dissociation of adsorbed SiBrCH3 into SiCH3* and Br* on Si-terminated NbSi2(10-12); optB88-vdW//rev-vdW-DF2 (remark: not checked against measurements); reaction energy (each species adsorbed separately): -0.85 eV
Al on Ga's site with added H near the interface of amorphous HfO2 on amorphous InGa3Zn2O8, 3.0 Å into the amorphous InGa3Zn2O8 from interface 1; HSE06 (remark: one site in one model; not checked against measurements); passivation reaction energy (negative if exothermic) exchanging atoms with H2 molecules (Fermi level at mid-gap of amorphous InGa3Zn2O8): -2.16 eV
beta-Si<sub>3</sub>N<sub>4</sub>, As substitutional on Si (As<sub>Si</sub>), charge state -1, As relaxed off-center, resembling an interstitial–vacancy pair; r2SCAN; displacement of As from the lattice site: 1.52 Å
SiH<sub>3</sub>SiH<sub>2</sub> on the Sc/Si-terminated ScSi(010) surface (c < a < b setting); RPBE//rev-vdW-DF2 (remark: the same calculation in rev-vdW-DF2 missed its lab check); formation energy (against SiH4(g) and H2(g)): -0.93 eV
reaction C<sub>2</sub>H<sub>2</sub>* + O* → CHC* + OH* on the Ir(111) surface; r²SCAN+rVV10//rev-vdW-DF2 (remark: not checked against measurements); reaction energy (each species adsorbed separately): 0.75 eV
4H-SiC (P63mc), Si on C's site next to interstitial H, 4H polytype, charge 0, spin 1/2, on the hexagonal site of C, about Cs symmetry, nucleus: Si with 1 H at 1.84 Å, 3 C at 1.87 to 1.88 Å and 1 Si at 2.18 Å, 1.84 Å from the atom with the most spin; HSE06 (remark: this charge is never the stable one; the isotropic part lacks core polarization); principal ²⁹Si hyperfine value (smallest in size): -105 MHz; principal ²⁹Si hyperfine value (middle in size): -109 MHz; principal ²⁹Si hyperfine value (largest in size): -142 MHz
clean Mo(110), surface Mo atom (bonded to 10 Mo, and to Co of the adsorbate; 0.1 Å above the adsorbate-free surface's top heavy atom) beside the adsorbed product of the step CoCp(CO)2 → Co(C5H5)(CO)* + CO*, coverage 0.89 × 10¹⁴ cm⁻²; r²SCAN on r²SCAN+rVV10 geometries (remark: the product may have lower forms); Bader charge of Mo (ground state): 0.09 e; Bader charge of Mo (with the core hole, counting its charge): -0.36 e
Ga<sub>2</sub>O<sub>3</sub> with an amorphous structure, O atom (bonded to 2 Ga; 3.08 Å from the defect) at an O vacancy (charge +2; the missing O was bonded to 4 Ga; nearest metals Ga at 2.1 Å, Ga at 2.2 Å, Ga at 2.3 Å, Ga at 2.4 Å and Ga at 3.3 Å); r2SCAN (remark: such values missed their lab check; a learned potential made the glass); quadrupole coupling C_Q of ¹⁷O: 4.86 MHz; field-gradient asymmetry η: 0.84
anatase TiO<sub>2</sub>(001) with a terminal hydroxyl coverage of 4.7 OH/nm², reaction O-H* + MoO2Cl2 → O-MoO2Cl* + HCl (first ligand exchange), 1.28 nm² surface cell; transition-state theory on HSE06-D3(BJ)//r²SCAN+rVV10 (remark: r2SCAN+rVV10 missed its lab check on barriers; the products lie above the transition state); log10 of the rate of crossing the barrier in s⁻¹ (from the gas at 1 Torr, per free site, 200 °C): 4.5; log10 of the rate of crossing the barrier in s⁻¹ (from the gas at 1 Torr, per free site, 300 °C): 3.6; log10 of the rate of crossing the barrier in s⁻¹ (from the gas at 1 Torr, per free site, 400 °C): 3.0
free pair of neutral silver and antimony atoms, μ < 0 if Sb is δ−, lowest-energy electronic solution found; scalar-relativistic r²SCAN; dipole moment (0.35 Å apart): -1.70 D; dipole moment (0.4 Å apart): -1.92 D; dipole moment (0.45 Å apart): -2.22 D; dipole moment (0.5 Å apart): -2.77 D; dipole moment (0.6 Å apart): 1.45 D; dipole moment (0.7 Å apart): 1.09 D
Cr_Zr point defect in suspended monolayer 1T-ZrSe<sub>2</sub>; r²SCAN+rVV10 (remark: a shallow level, mostly set by the cell's size; depends on the cell's size; such values missed their lab check); transition level above valence band (0/-1): 0.16 eV; transition level below conduction band (0/-1): 0.68 eV; transition level relative to the vacuum level (0/-1): -5.83 eV
the gas-phase dissociative ionization e⁻ + GeCl3(OSiMe3) → GeCl3 + OSiMe3⁺ (rearranged) + 2 e⁻; ωB97M-V//ωB97X-D3(BJ) (remark: not checked against measurements); thermochemical threshold energy at 0 K: 10.34 eV
Al(N(CH3)2)Cp adsorbed on Al/Ni-terminated NiAl(110); rev-vdW-DF2; net Bader charge on the adsorbate: 0.18 e; work function change on adsorption (one adsorbate per 0.94 nm²): -0.88 eV; highest harmonic wavenumber of the adsorbate: 3132 cm-1
InGaZnO<sub>4</sub> in a low-density amorphous state at 5.53 g/cm³, Ga atom (neighbours O at 1.91, 1.92, 1.95, 1.97 and 1.99 Å; nearest metal In at 3.09 Å), quenched sample no. 2, free of defects; r²SCAN ΔSCF (remark: not checked against measurements; a learned potential made the glass); core-level Ga 2p binding-energy shift (relative to its element's mean in the defect-free film): 0.04 eV
dissociation of gaseous P(SH)<sub>2</sub> into P(SH) and SH; ωB97M-V//ωB97X-D3(BJ) (remark: not checked against measurements; a ground state's spin is unsure); bond dissociation energy at 0 K: 2.80 eV
bare Ru(0001), N atom (bonded to C and N, and to Ru of the surface) of intact adsorbed 1,2,4-triazole, coverage 0.99 per nm²; RPBE ΔSCF on r²SCAN+rVV10 geometries (remark: not checked against measurements); core-level N 1s binding-energy shift (relative to N bonded to C and N in gaseous triazole, after adding the adsorbate-free surface's work function): -1.96 eV
Langmuir–Hinshelwood reaction IrCl(CO)<sub>3</sub>* + SiI<sub>3</sub>* → Ir(CO)<sub>3</sub>* + SiClI<sub>3</sub>* on the Si termination of IrSi(011) (axis convention b < a < c); RPBE//rev-vdW-DF2 (remark: further bonds break past the saddle); activation barrier from the separately adsorbed reactants: 1.50 eV
Si(100) 2×1 with both atoms of every dimer bearing one H, etch step (*Si)2(*SiH)SiH + H2O(g) + H2O(g) → (*Si)2SiH(OH) + *SiH2 + H2O(g) (H2O breaking the Si-Si dimer bond, with a second H2O as the proton's relay), 1.18 nm² surface cell; r²SCAN+rVV10 (remark: this method missed its lab check on barriers); activation barrier (from the adsorbed state): 1.16 eV; transition-state energy (relative to the separated reactants): 0.59 eV; reverse barrier (from the adsorbed products): 1.69 eV
Hf-doped Sr<sub>2</sub>TiO<sub>4</sub> (Ruddlesden-Popper phase, 1 Ti replaced per 4 formula units), stress-free, space group P4/m, the ideal Ruddlesden-Popper cell's axes a ≤ b, single domain at 0 K and fixed strain; PBEsol (remark: the same calculation in r2SCAN+rVV10 missed its lab check); mean static permittivity: 88.2; static permittivity along a: 123; static permittivity along b: 123; static permittivity along c: 19.3
bare C54-TiSi<sub>2</sub>(001) slab, dicarbonyl(cyclopentadienyl)(ethyl)ruthenium adsorbed, 1.57 nm² supercell; r²SCAN+rVV10 (remark: includes a rearrangement of the surface; the adsorbed molecule has a nearly broken bond; the slab has a lower form); shortest distance from the molecule's C to the surface's Si: 1.86 Å; shortest distance from the molecule's O to the surface's Si: 1.79 Å; shortest distance from the molecule's C to the surface's Ti: 2.16 Å; elongation of the molecule's most stretched C-O bond on adsorption: 28 %; net Bader charge of the adsorbed molecule: -4.56 e
gas-phase dissociative ionization e⁻ + TaCl3(OEt) → TaCl2(OEt)⁺ + Cl + 2 e⁻; ωB97M-V//ωB97X-D3(BJ) (remark: not checked against measurements); thermochemical threshold energy at 0 K: 11.12 eV
CH<sub>2</sub>CHCCH adsorbed on the NiSi (010) facet terminated by nickel and silicon (b axis shortest, c axis longest); rev-vdW-DF2 (remark: this method missed its lab check); adsorption energy (negative if bound): -3.46 eV; formation energy (against CH4(g) and H2(g)): 3.44 eV
3-hexyne adsorbed on hydroxylated α-Al2O3(0001), with 15.3 bridging OH per nm², undissociated, 0.73 molecules/nm²; RPBE-D3//r²SCAN+rVV10 (remark: not checked against measurements); adsorption energy (negative if bound): -0.82 eV
gas-phase reaction Al(C2H5)Br2 → Al(CH2)Br2 + CH3; rev-vdW-DF2//PBE0-D3(BJ) (remark: not checked against measurements); reaction enthalpy at 298 K: 347.5 kJ/mol
interstitial H in amorphous In-Ga-Zn oxide (In:Ga:Zn = 1:3:6), mean over O sites bonded to 1 In + 2 Ga + 1 Zn; r2SCAN (remark: a learned potential made the glass; not checked against measurements); energy relative to the average O site (charge +1): 0.25 eV
non-crystalline SiO<sub>2</sub> with 4.1 surface OH groups per square nanometer, reaction EtSH → SEt* + H* (by S-H scission, opening one of the surface's Si-O bonds; EtSH = ethanethiol), 1.45 nm² surface unit cell, gas-phase pressure of 10 Pa; transition-state theory on ωB97M-V//r²SCAN+rVV10 (remark: r2SCAN+rVV10 missed its lab check on sticking probabilities; a lower path may exist; one patch of a glass that a learned potential made; the slab has a lower form; with estimated vibrations); log10 of the rate constant of the reaction from the adsorbed state in s⁻¹ (250 °C): -7.4
Lu8Te (P-62m), r2SCAN structure; r²SCAN + Boltzmann transport with a constant mean free path (remark: this method missed its lab check; a component's sign depends on the scattering that is assumed; so anisotropic that a polycrystal's value can lie far from the mean); ordinary weak-field Hall coefficient at 295 K (negative if electron-like) (field along a): -4.04 ×10⁻¹⁰ m³/C; ordinary weak-field Hall coefficient at 295 K (negative if electron-like) (field along c): 1.51 ×10⁻¹⁰ m³/C; ordinary weak-field Hall coefficient at 295 K (negative if electron-like) (averaged over directions): -2.19 ×10⁻¹⁰ m³/C
perovskite SrTiO<sub>3</sub> with 1 Sr replaced by Ba in a supercell of 4 formula units, (001) film clamped to the lattice of LaNiO3, space group Cmm2, pseudocubic axes a ≤ b, single domain at 0 K and fixed strain; r²SCAN+rVV10 with PBEsol's Born charges and ε∞ (remark: this method missed its lab check; for one orientation of the dopants; the cell is polar, so this may be a frozen ferroelectric's response; r2SCAN+rVV10 missed a lab check of how strain shifts anatase's soft mode; omits the quantum motion that keeps real SrTiO3 non-polar); polarization induced by 1 MV/cm (normal to the film, in the softer sense): 2.97 μC/cm²; energy density stored at 1 MV/cm (normal to the film, in the softer sense): 1.46 J/cm³
bare W(110), one impact of a neutral 25 eV Ar atom, incident along the normal, on a line that passes 1.57 Å from W at the top and 1.69 Å from W at the top, slab at 0 K; r²SCAN molecular dynamics (remark: not checked against measurements; one trajectory, not a mean); kinetic energy of the reflected Ar: 5.19 eV; share of its energy that the reflected Ar keeps: 20.8 %; exit angle of the reflected Ar (from the normal): 6 degrees; scattering angle of the reflected Ar (from its incident direction): 174 degrees
the gas-phase reaction Ru(cymene)(tmm) → Ru(tmm) + cymene, cymene: p-cymene, tmm: trimethylenemethane; a collision-limit estimate on PBE0-D3(BJ) with Lindemann falloff (remark: not checked against measurements); log10 of an upper bound on the rate constant in s⁻¹ (300 °C, in 100 Pa of N2): -7.0
cubic InAs (F-43m, cubic), C substitutional on As (C<sub>As</sub>), -1 charge state, excluding phonon scattering by free carriers; PBEsol (partly with r²SCAN force constants) + T-matrix and Boltzmann transport (remark: the same calculation in r2SCAN missed its lab check on dopants that give free carriers; the defect's scattering is probably a little low; the host's gap nearly or wholly closes in this functional); threshold defect concentration (lowering the lattice thermal conductivity at 300 K by 10%): 2.5e+19 cm⁻³; threshold defect concentration (lowering the lattice thermal conductivity at 300 K by 50%): 4.6e+20 cm⁻³
Rh (Fm-3m, cubic), (100) face, unreconstructed surface; r²SCAN+rVV10 on rescaled PBEsol geometries (remark: not checked against measurements); surface energy: 3.02 J/m²